{"compound": "(2×1)-reconstructed Ge(100) surface with each dimer atom capped by a single H", "system": "etch step (*Ge)2(*GeH)GeF + HF(g) + H2O(g) → (*Ge)2GeF2 + *GeH2 + H2O(g) (HF breaking the Ge-Ge dimer bond, with H2O as the proton's relay), 1.28 nm² cell", "method": "transition-state theory on RPBE//r²SCAN+rVV10", "remark": "r2SCAN+rVV10 missed its lab check on barriers", "log10 of the rate constant of crossing the barrier in s⁻¹ (from the adsorbed state, 25 °C)": -13.1, "log10 of the rate constant of crossing the barrier in s⁻¹ (from the adsorbed state, 250 °C)": -2.6, "log10 of the rate constant of crossing the barrier in s⁻¹ (from the adsorbed state, 600 °C)": 3.0}
{"compound": "third activated complex formed as the OH⁻ ion breaks the Si–N bond of Si(NH2)(OH)2-NH2 (a cluster mimicking silicon nitride) in aqueous solution", "system": "3 further explicit waters, etchant at 1 mol/L, associative path; at this point: H transfer", "method": "ωB97M-V/SMD//B3LYP-D4", "Si-N Wiberg bond order (bond to the leaving group)": 0.79, "intrinsic atomic orbital charge on the central Si [e]": 1.79, "intrinsic atomic orbital charge on the leaving N [e]": -1.05}
{"compound": "p(2×1)-O/Mo(110) (0.5 ML, threefold hollow)", "system": "C atom (bonded to 2 H, C and Ga; one of 3 alike) of intact adsorbed GaEt3, coverage 0.89 per nm²", "method": "RPBE ΔSCF on r²SCAN+rVV10 geometries", "remark": "its lab check passed, but had no case like this; at best metastable, as a reacted form is lower", "core-level C 1s binding energy (from the Fermi level, calibrated to one measured line) [eV]": 283.09}
{"compound": "the Hf adatom on Al-terminated D022 Al3Hf(001)", "system": "top atoms shifted to the lowest form found in the cut's own cell", "method": "PBEsol", "remark": "not checked against measurements; its lowest form is Hf on Al's site plus Al adatom", "effective formation energy (against the bulk, stoichiometric crystal at 300 °C) [eV]": 1.04}
{"compound": "freestanding (-111)-oriented monoclinic HfO2 (P21/c) thin film with a thickness of 5 cation layers", "system": "with 1 NH3 taken up on each face per 44 Å² cell", "method": "r²SCAN+rVV10", "remark": "not checked against measurements", "surface stress along the cell's 6.69 Å edge (positive if tensile) [N/m]": 4.08, "surface stress perpendicular to the cell's 6.69 Å edge (positive if tensile) [N/m]": 2.60, "magnitude of the shear surface stress along the cell's 6.69 Å edge [N/m]": 0.32}
{"compound": "Br-loss channel forming WOBr2⁻ in DEA to gaseous WOBr3", "method": "ωB97M-V//ωB97X-D3(BJ)", "remark": "not checked against measurements", "thermochemical threshold energy at 0 K [eV]": 0.98}
{"compound": "CH2CH adspecies on the Si-terminated (011) surface of PtSi (cell axes b < a < c)", "method": "rev-vdW-DF2", "net Bader charge on the adsorbate [e]": -0.66, "work function change on adsorption (one adsorbate per 1.58 nm²) [eV]": -0.22, "highest harmonic wavenumber of the adsorbate [cm-1]": 3103}
{"compound": "TiSi2 (titanium disilicide)", "space_group": "Fddd", "system": "freestanding 1.7 nm (001) film, with a the shortest axis and c the longest, 8 atomic layers, with 5.1 H atoms/nm² adsorbed in an ordered layer on the top face, 300 K, current along [100]", "method": "r2SCAN", "remark": "not checked against measurements", "ballistic conductance per width (Fermi level shifted by -0.2 eV) [G₀/nm]": 11.8, "ballistic conductance per width (Fermi level shifted by -0.1 eV) [G₀/nm]": 11.1, "ballistic conductance per width (Fermi level shifted by +0.1 eV) [G₀/nm]": 10.5, "ballistic conductance per width (Fermi level shifted by +0.2 eV) [G₀/nm]": 11.7}
{"compound": "the gas-phase dissociative electron attachment e⁻ + SnHEt2 → SnEt2⁻ + H", "method": "r²SCAN-D4//ωB97X-D3(BJ)", "remark": "not checked against measurements", "thermochemical threshold energy at 0 K [eV]": 1.11}
{"compound": "wet-chemical oxidation of the Ge–Ge bond in the germanium model Ge(GeH3)(OH)2-GeH3 with aqueous Cl2 as the oxidant", "system": "3 further explicit waters, etchant at 1 mol/L, one-step oxidation", "method": "PBE0-D3(BJ)/SMD//B3LYP-D4", "remark": "this method missed its lab check", "Gibbs energy of the reactant complex relative to the separated reactants (25 °C) [kJ/mol]": 13.4, "Gibbs energy of the transition state relative to the separated reactants (2 Ge-Cl bonds form, Ge-Ge breaks and Cl-Cl breaks, 25 °C) [kJ/mol]": 59.2, "Gibbs energy of the product complex relative to the separated reactants (25 °C) [kJ/mol]": -288.8}
{"compound": "amorphous In-Ga-Zn-O (In:Ga:Zn = 2:1:1)", "system": "O atom (bonded to 3 In and 1 Ga at 1.90 to 2.32 Å), defect-free, quenched sample 5", "method": "r2SCAN", "remark": "such values missed their lab check; a learned potential made the glass; the sign means little, as η is near 1", "quadrupole coupling C_Q of ¹⁷O [MHz]": 1.50, "field-gradient asymmetry η": 0.99}
{"compound": "P42/nmc tetragonal Hf0.75Zr0.25O2, Ga on 6.25% of cation sites, compensating O vacancies on 1.56% of O sites", "system": "stress-free, one quasi-random Hf23Zr7Ga2O63 cell", "method": "HSE06", "remark": "not checked against measurements; the tetragonal cell is distorted, and is tetragonal only on average", "theoretical band gap (counting any defect levels) [eV]": 5.79}
{"compound": "0.25 ML O(hcp)/Ru(0001)-(2×2)", "system": "C atom (bonded to 3 H and Si; one of 3 alike) of intact adsorbed SiMe3F, coverage 0.99 per nm²", "method": "r²SCAN on r²SCAN+rVV10 geometries", "remark": "the hole is probably overscreened in this small cell", "Bader charge of C (with the core hole, counting its charge) [e]": -1.44, "adsorbate's gain of Bader electrons with the core hole (which overstates the charge transfer)": 0.19}
{"compound": "amorphous indium-gallium oxide (1:5 In:Ga)", "system": "nearest metal to an H on metal at an O vacancy holding one H (charge +1)", "method": "LAK ΔSCF on r²SCAN geometries", "remark": "not checked against measurements; a learned potential made the glass; without the cell's charged background, about 0.2 eV higher per unit of positive charge; some sites include a lasting rearrangement of the glass", "core-level Ga 2p binding-energy shift (relative to its element's mean in the defect-free film, mean over 6 sites where that is Ga) [eV]": 0.14, "core-level Ga 2p binding-energy shift (relative to its element's mean in the defect-free film, lowest of 6 sites where that is Ga) [eV]": -0.34, "core-level Ga 2p binding-energy shift (relative to its element's mean in the defect-free film, highest of 6 sites where that is Ga) [eV]": 0.53, "core-level Ga 2p binding-energy shift (relative to its element's mean in the defect-free film, mean over the 3 sites where it's bonded to 3 O and 1 H) [eV]": 0.06, "core-level Ga 2p binding-energy shift (relative to its element's mean in the defect-free film, mean over the 3 sites where it's bonded to 4 O and 1 H) [eV]": 0.22}
{"compound": "gas-phase reaction SiCl2(NMe3) → SiCl2 + NMe3", "method": "a collision-limit estimate on r²SCAN-D4//PBE0-D3(BJ)", "remark": "not checked against measurements", "log10 of an upper bound on the high-pressure rate constant in s⁻¹ (200 °C)": 5.8, "log10 of an upper bound on the high-pressure rate constant in s⁻¹ (300 °C)": 8.0, "log10 of an upper bound on the high-pressure rate constant in s⁻¹ (400 °C)": 9.5}
{"compound": "coherent rutile TiO2/SiO2 multilayer with periodic (001) stacking", "system": "2 and 2 cation planes in turn, stress-free, space group P-421m, the ideal rutile cell's axes a ≤ b", "method": "LDA", "remark": "the same calculation in r2SCAN+rVV10 missed its lab check; functionals disagree on whether it's polar; undoped rutile TiO2 comes out much too soft", "soft-mode frequency along a [cm-1]": 31, "soft-mode frequency along b [cm-1]": 31, "soft-mode frequency along c [cm-1]": 391, "soft-mode share of the ionic permittivity along a": 0.99, "soft-mode share of the ionic permittivity along b": 0.99, "soft-mode share of the ionic permittivity along c": 0.87}